monoclinic BiIrO6PtRh in C2 by r²SCAN → volume 14.1 Å³ per atom
triclinic O4RuSi in P1 by r²SCAN → volume 11.3 Å³ per atom
hexagonal SnSrZn in P6_3/mmc by r²SCAN → volume 28.2 Å³ per atom
triclinic As3Au5Ge2 in P1 by r2SCAN+rVV10 → volume 20.5 Å³ per atom
orthorhombic BC8Rb in Ama2 by r2SCAN+rVV10 → volume 14.0 Å³ per atom
monoclinic O5RuTi2 in P2_1/c by r2SCAN+U → volume 10.6 Å³ per atom
tetragonal C3TaTc2Zr2 in I4/mmm by r²SCAN → volume 12.9 Å³ per atom
hexagonal Ga3U2Zn in P6_3/mmc by r²SCAN → volume 19.1 Å³ per atom
monoclinic MgPtTe2 in C2/m, no spin by r²SCAN → volume 25.6 Å³ per atom
hexagonal F2Te3Zr2 in P-6m2 by r2SCAN+rVV10 → volume 23.4 Å³ per atom
monoclinic AlLa3O9Sc2 in P2_1/c by r²SCAN → volume 12.5 Å³ per atom
triclinic Nb2O9V4 in P1 by r²SCAN → volume 10.7 Å³ per atom